DFT results

gas-phase dissociative electron attachment e⁻ + ZrEtCl → ZrEt + Cl⁻; PBE0-D3(BJ)//ωB97X-D3(BJ) (remark: not checked against measurements; a ground state's spin is unsure); 0 K thermochemical threshold energy: 1.91 eV
gas-phase dissociative electron attachment e⁻ + cod → C8H11⁻ (SMILES [CH]1/C=C\CC/C=C\C1) + H, parent molecule: 1,5-cyclooctadiene; ωB97M-V//ωB97X-D3(BJ) (remark: not checked against measurements); 0 K thermochemical threshold energy: 3.04 eV
gas-phase reaction e + SiCl3 → SiCl2 + Cl⁺ + 2e; B2GP-PLYP-D3(BJ)//ωB97X-D3(BJ) (remark: not checked against measurements); 0 K thermochemical threshold energy: 15.72 eV
gas-phase dissociative ionization e⁻ + ZnMeI → ZnMe + I⁺ + 2 e⁻; PBE0-D3(BJ)//ωB97X-D3(BJ) (remark: not checked against measurements); 0 K thermochemical threshold energy: 13.82 eV
formation of the CF2ClCF2⁺/Cl⁻ ion pair in electron collisions with free CF2ClCF2Cl molecules, parent molecule: 1,2-dichlorotetrafluoroethane; CCSD(T)//ωB97X-D3(BJ) (remark: not checked against measurements); 0 K thermochemical threshold energy: 9.02 eV
gas-phase electron-impact dissociative ionization ZrCl(NH2)2 + e⁻ → NH2⁺ + ZrCl(NH2) + 2e⁻; CCSD(T)//ωB97X-D3(BJ) (remark: not checked against measurements; a ground state's spin is unsure); 0 K thermochemical threshold energy: 15.76 eV
the gas-phase dissociative electron attachment e⁻ + HiPr-amd → (CH3)2CHNC(CH3)NH + iPr⁻, parent molecule: N,N'-diisopropylacetamidine; r²SCAN-D4//ωB97X-D3(BJ) (remark: not checked against measurements); 0 K thermochemical threshold energy: 3.43 eV
the gas-phase dissociative electron attachment e⁻ + AlH(OtBu) → AlH + OtBu⁻; r²SCAN-D4//ωB97X-D3(BJ) (remark: not checked against measurements); 0 K thermochemical threshold energy: 1.95 eV